| formula | space group | method | result |
|---|---|---|---|
| BaNiP2O7 | P-1 | r²SCAN+U | root mean square displacement (RMSD) of P along the crystallographic a axis at 298 K 0.072 Å; rms displacement of P along the b axis at 298 K 0.088 Å; rms vibrational amplitude of phosphorus in the c direction at 298 K 0.073 Å; root mean square displacement (RMSD) of O along the crystallographic a axis at 298 K 0.096 Å; rms displacement of O along the b axis at 298 K 0.111 Å; rms vibrational amplitude of oxygen in the c direction at 298 K 0.093 Å |
| Zn2GaCr3Se8 | R-3m, no. 166 | r2SCAN | rms vibrational amplitude of selenium in the c direction at 298 K 0.083 Å; r.m.s. amplitude of thermal vibration of Se transverse to the c-axis at T = 298 K 0.083 Å |
| Na3HoCl6 | P21/c | r²SCAN+rVV10 | root mean square displacement (RMSD) of Cl along the crystallographic a axis at 298 K 0.165 Å; rms displacement of Cl along the b axis at 298 K 0.156 Å; rms vibrational amplitude of chlorine in the c direction at 298 K 0.174 Å |
| AgIn3As2Se2 | P-4m2, no. 115 | r²SCAN+rVV10 | rms vibrational amplitude of selenium in the c direction at 298 K 0.122 Å; r.m.s. amplitude of thermal vibration of Se transverse to the c-axis at T = 298 K 0.146 Å |
| HfGeS3 | Pnma | r²SCAN+rVV10 | root mean square displacement (RMSD) of Hf along the crystallographic a axis at 298 K 0.125 Å; rms displacement of Hf along the b axis at 298 K 0.079 Å; rms vibrational amplitude of hafnium in the c direction at 298 K 0.116 Å; root mean square displacement (RMSD) of Ge along the crystallographic a axis at 298 K 0.161 Å; rms displacement of Ge along the b axis at 298 K 0.133 Å; rms vibrational amplitude of germanium in the c direction at 298 K 0.189 Å |
| Ca2CuO2F2 | I4/mmm, no. 139 | r2SCAN | rms vibrational amplitude of calcium in the c direction at 298 K 0.083 Å; r.m.s. amplitude of thermal vibration of Ca transverse to the c-axis at T = 298 K 0.081 Å; rms vibrational amplitude of copper in the c direction at 298 K 0.084 Å; r.m.s. amplitude of thermal vibration of Cu transverse to the c-axis at T = 298 K 0.060 Å; rms vibrational amplitude of oxygen in the c direction at 298 K 0.109 Å; r.m.s. amplitude of thermal vibration of O transverse to the c-axis at T = 298 K 0.079 Å |
| SrLaCuGaO5 | Cm, no. 8 | r2SCAN | root mean square displacement (RMSD) of Cu along the crystallographic a axis at 298 K 0.059 Å; rms displacement of Cu along the b axis at 298 K 0.097 Å; rms vibrational amplitude of copper in the c direction at 298 K 0.059 Å; root mean square displacement (RMSD) of Ga along the crystallographic a axis at 298 K 0.077 Å; rms displacement of Ga along the b axis at 298 K 0.064 Å; rms vibrational amplitude of gallium in the c direction at 298 K 0.078 Å |
| Cu3SbSe3 | Pnma | r2SCAN | root mean square displacement (RMSD) of Cu along the crystallographic a axis at 298 K 0.143 Å; rms displacement of Cu along the b axis at 298 K 0.140 Å; rms vibrational amplitude of copper in the c direction at 298 K 0.191 Å; root mean square displacement (RMSD) of Sb along the crystallographic a axis at 298 K 0.110 Å; rms displacement of Sb along the b axis at 298 K 0.118 Å; rms vibrational amplitude of antimony in the c direction at 298 K 0.138 Å |
| VB4O7 | Cmcm, no. 63 | r²SCAN+U | root mean square displacement (RMSD) of O along the crystallographic a axis at 298 K 0.061 Å; rms displacement of O along the b axis at 298 K 0.062 Å; rms vibrational amplitude of oxygen in the c direction at 298 K 0.058 Å |
| orthorhombic lithium orthothiostannate | - | r2SCAN | root mean square displacement (RMSD) of Li along the crystallographic a axis at 298 K 0.149 Å; rms displacement of Li along the b axis at 298 K 0.196 Å; rms vibrational amplitude of lithium in the c direction at 298 K 0.196 Å; root mean square displacement (RMSD) of Sn along the crystallographic a axis at 298 K 0.110 Å; rms displacement of Sn along the b axis at 298 K 0.111 Å; rms vibrational amplitude of tin in the c direction at 298 K 0.102 Å |
| CaMg5Bi4 | P-3m1, no. 164 | r²SCAN+rVV10 | rms vibrational amplitude of calcium in the c direction at 298 K 0.118 Å; r.m.s. amplitude of thermal vibration of Ca transverse to the c-axis at T = 298 K 0.126 Å; rms vibrational amplitude of magnesium in the c direction at 298 K 0.135 Å; r.m.s. amplitude of thermal vibration of Mg transverse to the c-axis at T = 298 K 0.136 Å; rms vibrational amplitude of bismuth in the c direction at 298 K 0.111 Å; r.m.s. amplitude of thermal vibration of Bi transverse to the c-axis at T = 298 K 0.119 Å |
| La2SiO4Se | Pbcm, no. 57 | r2SCAN | root mean square displacement (RMSD) of O along the crystallographic a axis at 298 K 0.081 Å; rms displacement of O along the b axis at 298 K 0.085 Å; rms vibrational amplitude of oxygen in the c direction at 298 K 0.083 Å; root mean square displacement (RMSD) of Se along the crystallographic a axis at 298 K 0.095 Å; rms displacement of Se along the b axis at 298 K 0.116 Å; rms vibrational amplitude of selenium in the c direction at 298 K 0.097 Å |
| Cd2SnGeAs4 | I-4 | r²SCAN+rVV10 | rms vibrational amplitude of arsenic in the c direction at 298 K 0.110 Å; r.m.s. amplitude of thermal vibration of As transverse to the c-axis at T = 298 K 0.104 Å |
| Fe4O3F5 | Cmcm, no. 63 | r²SCAN+U | root mean square displacement (RMSD) of F along the crystallographic a axis at 298 K 0.090 Å; rms displacement of F along the b axis at 298 K 0.108 Å; rms vibrational amplitude of fluorine in the c direction at 298 K 0.089 Å |
| YCuTe2 | P3m1 | r²SCAN+rVV10 | rms vibrational amplitude of yttrium in the c direction at 298 K 0.105 Å; r.m.s. amplitude of thermal vibration of Y transverse to the c-axis at T = 298 K 0.096 Å; rms vibrational amplitude of copper in the c direction at 298 K 0.125 Å; r.m.s. amplitude of thermal vibration of Cu transverse to the c-axis at T = 298 K 0.121 Å; rms vibrational amplitude of tellurium in the c direction at 298 K 0.093 Å; r.m.s. amplitude of thermal vibration of Te transverse to the c-axis at T = 298 K 0.098 Å |
| Ga(SO4)F | C2/c, no. 15 | r2SCAN | root mean square displacement (RMSD) of O along the crystallographic a axis at 298 K 0.103 Å; rms displacement of O along the b axis at 298 K 0.089 Å; rms vibrational amplitude of oxygen in the c direction at 298 K 0.102 Å; root mean square displacement (RMSD) of F along the crystallographic a axis at 298 K 0.110 Å; rms displacement of F along the b axis at 298 K 0.099 Å; rms vibrational amplitude of fluorine in the c direction at 298 K 0.110 Å |
| BaTiOF4 | Pbcm, no. 57 | r2SCAN | root mean square displacement (RMSD) of O along the crystallographic a axis at 298 K 0.106 Å; rms displacement of O along the b axis at 298 K 0.106 Å; rms vibrational amplitude of oxygen in the c direction at 298 K 0.090 Å; root mean square displacement (RMSD) of F along the crystallographic a axis at 298 K 0.133 Å; rms displacement of F along the b axis at 298 K 0.113 Å; rms vibrational amplitude of fluorine in the c direction at 298 K 0.127 Å |
| SrPdIn | Pnma, no. 62 | r2SCAN | root mean square displacement (RMSD) of Sr along the crystallographic a axis at 298 K 0.108 Å; rms displacement of Sr along the b axis at 298 K 0.111 Å; rms vibrational amplitude of strontium in the c direction at 298 K 0.105 Å; root mean square displacement (RMSD) of Pd along the crystallographic a axis at 298 K 0.111 Å; rms displacement of Pd along the b axis at 298 K 0.110 Å; rms vibrational amplitude of palladium in the c direction at 298 K 0.115 Å |
| CuInGeS4 | I-4, no. 82 | r2SCAN | rms vibrational amplitude of sulfur in the c direction at 298 K 0.112 Å; r.m.s. amplitude of thermal vibration of S transverse to the c-axis at T = 298 K 0.105 Å |
| MnVSbO6 | Pbcn | r²SCAN+U | root mean square displacement (RMSD) of Sb along the crystallographic a axis at 298 K 0.054 Å; rms displacement of Sb along the b axis at 298 K 0.056 Å; rms vibrational amplitude of antimony in the c direction at 298 K 0.049 Å; root mean square displacement (RMSD) of O along the crystallographic a axis at 298 K 0.078 Å; rms displacement of O along the b axis at 298 K 0.077 Å; rms vibrational amplitude of oxygen in the c direction at 298 K 0.073 Å |
| ThB4O8 | C2/c, no. 15 | r2SCAN | root mean square displacement (RMSD) of Th along the crystallographic a axis at 298 K 0.058 Å; rms displacement of Th along the b axis at 298 K 0.064 Å; rms vibrational amplitude of thorium in the c direction at 298 K 0.056 Å; root mean square displacement (RMSD) of B along the crystallographic a axis at 298 K 0.060 Å; rms displacement of B along the b axis at 298 K 0.057 Å; rms vibrational amplitude of boron in the c direction at 298 K 0.061 Å |
| Ba2Y(BO3)2Cl | P2_1/m, no. 11 | r2SCAN | root mean square displacement (RMSD) of B along the crystallographic a axis at 298 K 0.079 Å; rms displacement of B along the b axis at 298 K 0.083 Å; rms vibrational amplitude of boron in the c direction at 298 K 0.088 Å; root mean square displacement (RMSD) of O along the crystallographic a axis at 298 K 0.096 Å; rms displacement of O along the b axis at 298 K 0.097 Å; rms vibrational amplitude of oxygen in the c direction at 298 K 0.116 Å |
| KLaP2S6 | P2_1/c, no. 14 | r2SCAN | root mean square displacement (RMSD) of P along the crystallographic a axis at 298 K 0.107 Å; rms displacement of P along the b axis at 298 K 0.105 Å; rms vibrational amplitude of phosphorus in the c direction at 298 K 0.099 Å; root mean square displacement (RMSD) of S along the crystallographic a axis at 298 K 0.125 Å; rms displacement of S along the b axis at 298 K 0.127 Å; rms vibrational amplitude of sulfur in the c direction at 298 K 0.117 Å |
| MgNiCo3O8 | R-3m | r²SCAN+U | rms vibrational amplitude of magnesium in the c direction at 298 K 0.103 Å; r.m.s. amplitude of thermal vibration of Mg transverse to the c-axis at T = 298 K 0.062 Å; rms vibrational amplitude of nickel in the c direction at 298 K 0.060 Å; r.m.s. amplitude of thermal vibration of Ni transverse to the c-axis at T = 298 K 0.072 Å; rms vibrational amplitude of cobalt in the c direction at 298 K 0.068 Å; r.m.s. amplitude of thermal vibration of Co transverse to the c-axis at T = 298 K 0.054 Å |
| BaZnO2 | P3121 | r2SCAN | rms vibrational amplitude of barium in the c direction at 298 K 0.093 Å; r.m.s. amplitude of thermal vibration of Ba transverse to the c-axis at T = 298 K 0.099 Å; rms vibrational amplitude of zinc in the c direction at 298 K 0.087 Å; r.m.s. amplitude of thermal vibration of Zn transverse to the c-axis at T = 298 K 0.088 Å; rms vibrational amplitude of oxygen in the c direction at 298 K 0.107 Å; r.m.s. amplitude of thermal vibration of O transverse to the c-axis at T = 298 K 0.110 Å |
| Y2ScAlO6 | P21/c | r2SCAN | root mean square displacement (RMSD) of Al along the crystallographic a axis at 298 K 0.059 Å; rms displacement of Al along the b axis at 298 K 0.059 Å; rms vibrational amplitude of aluminum in the c direction at 298 K 0.057 Å; root mean square displacement (RMSD) of O along the crystallographic a axis at 298 K 0.072 Å; rms displacement of O along the b axis at 298 K 0.070 Å; rms vibrational amplitude of oxygen in the c direction at 298 K 0.072 Å |
| Sr2FeO3 | Immm, no. 71 | r²SCAN+U | root mean square displacement (RMSD) of O along the crystallographic a axis at 298 K 0.106 Å; rms displacement of O along the b axis at 298 K 0.080 Å; rms vibrational amplitude of oxygen in the c direction at 298 K 0.077 Å |
| AgCrSe2 | R3m | r2SCAN | rms vibrational amplitude of silver in the c direction at 298 K 0.096 Å; r.m.s. amplitude of thermal vibration of Ag transverse to the c-axis at T = 298 K 0.356 Å; rms vibrational amplitude of chromium in the c direction at 298 K 0.095 Å; r.m.s. amplitude of thermal vibration of Cr transverse to the c-axis at T = 298 K 0.088 Å; rms vibrational amplitude of selenium in the c direction at 298 K 0.099 Å; r.m.s. amplitude of thermal vibration of Se transverse to the c-axis at T = 298 K 0.094 Å |
| LiHoP4O12 | C2/c | r2SCAN | root mean square displacement (RMSD) of P along the crystallographic a axis at 298 K 0.074 Å; rms displacement of P along the b axis at 298 K 0.075 Å; rms vibrational amplitude of phosphorus in the c direction at 298 K 0.078 Å; root mean square displacement (RMSD) of O along the crystallographic a axis at 298 K 0.100 Å; rms displacement of O along the b axis at 298 K 0.097 Å; rms vibrational amplitude of oxygen in the c direction at 298 K 0.098 Å |
| KNaEuNbO5 | P4/nmm, no. 129 | r2SCAN | rms vibrational amplitude of potassium in the c direction at 298 K 0.220 Å; r.m.s. amplitude of thermal vibration of K transverse to the c-axis at T = 298 K 0.123 Å; rms vibrational amplitude of sodium in the c direction at 298 K 0.094 Å; r.m.s. amplitude of thermal vibration of Na transverse to the c-axis at T = 298 K 0.092 Å; rms vibrational amplitude of europium in the c direction at 298 K 0.085 Å; r.m.s. amplitude of thermal vibration of Eu transverse to the c-axis at T = 298 K 0.069 Å |
| Mg2SnVO6 | P1, no. 1 | r²SCAN+U | root mean square displacement (RMSD) of Mg along the crystallographic a axis at 298 K 0.068 Å; rms displacement of Mg along the b axis at 298 K 0.069 Å; rms vibrational amplitude of magnesium in the c direction at 298 K 0.073 Å; root mean square displacement (RMSD) of Sn along the crystallographic a axis at 298 K 0.054 Å; rms displacement of Sn along the b axis at 298 K 0.055 Å; rms vibrational amplitude of tin in the c direction at 298 K 0.057 Å |
| Cs2NaMnF6 | C2/m, no. 12 | r²SCAN+U | root mean square displacement (RMSD) of Mn along the crystallographic a axis at 298 K 0.098 Å; rms displacement of Mn along the b axis at 298 K 0.097 Å; rms vibrational amplitude of manganese in the c direction at 298 K 0.095 Å; root mean square displacement (RMSD) of F along the crystallographic a axis at 298 K 0.133 Å; rms displacement of F along the b axis at 298 K 0.135 Å; rms vibrational amplitude of fluorine in the c direction at 298 K 0.136 Å |